Simulation summary

We ran DFT (r2SCAN) on the (001) face of Ti2Pd3 (space group Cmcm) (9.3 Å film) (remark: doubtful: it includes the strain energy of another functional's geometry) and found that its surface energy γ is 1.7 J/m2.
When a freestanding sheet of TaVSn2S8 is calculated with DFT-PBE (remark: doubtful: it includes the strain energy of another functional's geometry), the alloy formation energy referenced to the corresponding VSnS4 and TaSnS4 sheets is -15.90 meV atom⁻¹.
We ran MACE-MPA-0 (machine-learned potential) on the (001) face of NaLaO2 (space group I41/amd) (14.2 Å film) and found that its surface energy γ is 0.5 J/m2.
We ran PBE+D3(BJ) on Mg2Cd4ZnHgTe8 (space group Imm2) (remark: doubtful: it includes the strain energy of another functional's geometry) and found that its heat of formation is -0.4 eV per atom.
When HfTiN2Br2 (space group P21/m) is calculated with PBE+D3(BJ), the density is 5.831 g/cm³, the mean NN distance is 2.239 Å, the unit-cell parameter a is 8.028 Å, the unit cell dimension b is 3.467 Å, the cell parameter along the c axis is 9.356 Å and the β angle of the conventional unit cell is 115.0 °.
When the (11-20) face of Al2GaNP2 (space group P3m1) (3.6 Å film) is calculated with DFT-PBEsol, the surface energy γ is 0.5 J/m2.
We ran PBE0@PBE on the (11-20) face of layered α-LiAlO2 (7.0 Å film) and found that its ionization energy is 7.4 eV.
When the (100) face of Te2Se (space group C2) (14.4 Å film) is calculated with HSE03, the calculated bandgap energy is 0.8 eV.
We ran DFT (r2SCAN) on a film, in (100) orientation, of AgCu2Sn (about 9 Å thick (on the ordered crystal's own axes), with Al for the outermost Sn) and found that its density of states within about 0.2 eV of the Fermi energy is 0.354 states/eV per atom.
When In3GaP4 (space group P-43m) is calculated with PET-OMat-S (machine-learned potential), the shear modulus (VRH average) is 33.64 GPa, the Young's modulus E in the Hill approximation is 85.55 GPa, the alloy formation enthalpy from the F-43m parent compounds InP and GaP is 14.27 meV atom⁻¹, the Voigt-Reuss-Hill Poisson ratio ν_VRH is 0.272, the calculated Vickers hardness (empirical relation) is 5.080 GPa and the speed of sound (longitudinal, polycrystalline) is 4.896 km/s.
We ran rev-vdW-DF2 on PtNiS2 (space group R3m) and found that its heat of formation is -0.3 eV per atom.
When the (010) face of ZrTa2C3 (space group Pmmn) (4.6 Å film) is calculated with DFT-PBE, the density of states within about 0.2 eV of the Fermi energy is 0.349 states/eV per atom.